Computed values

CaGa2P2 in P6_3/mmc, sulfur incorporated on the phosphorus sublattice by hybrid DFT (HSE06) -> (1+/0) donor level above the valence band 0.61 eV, (1+/0) donor level below the conduction band 0.15 eV, (0/1-) acceptor level above the valence band 0.73 eV, (0/1-) acceptor level below the conduction band 0.03 eV
Y3Al3Cr2O12 in Ia-3d, calculated at 600 K by r²SCAN+U -> four-phonon share of heat-carrying phonon scattering in per cent 7, wave-like tunneling share of κL in percent 25
CaYCuSeS2 in Cmcm by HSE06 + SOC -> undoped thermopower at 900 K with ∇T along a -409 μV/K, intrinsic b-axis thermopower at 900 K -918 μV/K, undoped c-axis Seebeck coefficient at 900 K 246 μV/K
BaAl(BO3)F2 (BABF) in P-62c, vanadium incorporated on the aluminum sublattice by r²SCAN with HSE06 band edges -> zero-phonon line for electron capture in charge state +1 4.79 eV, relaxation energy for electron capture in charge state +1 1.33 eV, average phonon energy ⟨ħω⟩ for electron trapping at a defect of charge +1 97 meV, lower bound on the Huang–Rhys factor S for electron capture in charge state +1 13.7, classical NMP barrier (e⁻ capture, initial charge state +1) 2.26 eV, luminescence peak if a centre of charge +1 captures an electron radiatively 3.46 eV